crystal, case, method, remark, energy of the saddle point relative to the starting site (without zero-point energy) [eV]
inward migration of N at the mixed Si/Ti-terminated (131) surface of C54-TiSi₂, "axes a < b < c, 1.4 N atoms/nm², from its most stable site up to 2.15 Å deep to that 2.15 to 4.3 Å deep", RPBE on rescaled rev-vdW-DF2 geometries, "not checked against measurements; not the effective barrier, as the route passes a lower minimum that would trap the atom", 1.27